Calculated properties

Within rev-vdW-DF2//r2SCAN+rVV10, the reaction AlMe2(OiPr) → AlMe(OiPr)* + Me* (AlMe2(OiPr) = isopropoxodimethylaluminium) at a full inhibitor layer of bis(dimethylamino)dimethylsilane (bound by SiMe2(NMe2)2 → SiC6H17N2* + ½ H2; 1.9 per nm²), less one molecule per cell, on clean (0001) facet of Ru (1.57 nm² cell) (remark: not checked against measurements) is found to have an energy change of reaction from isolated reactants to adsorbed products of -1.97 eV.